5-layer stack of WSe2 in AbA CaC AcA CaC AcA stacking, stacking listed bottom to top, anions in uppercase / DFT (LDA) (remark: not checked against measurements; the LDA lacks long-range dispersion) / interlayer binding energy per interface 13.17 meV/Å^2
antiparallel bilayer of MoS2 sliding from AbA BaB to AbA CbC stacking, stacking listed bottom to top, anions in uppercase / r²SCAN+rVV10 (remark: not checked against measurements) / Eb per unit area between layers stacked AbA BaB 21.71 meV/Å^2 / activation energy for sliding away from AbA BaB stacking 20.84 meV per unit cell / sliding energy barrier per unit area from AbA BaB stacking 2.393 meV/Å^2 / lateral sliding barrier from the AbA CbC-stacked structure 5.71 meV per unit cell / peak shear stress between the layers on leaving the AbA BaB registry 547 MPa